First-principles data

r2SCAN meta-GGA predicts that VIr7 (space group Fm-3m) has a V 3d projected DOS at the Fermi level (states/eV per V atom) of 1.00 and an Ir 5d projected DOS at the Fermi level (states/eV per Ir atom) of 0.56.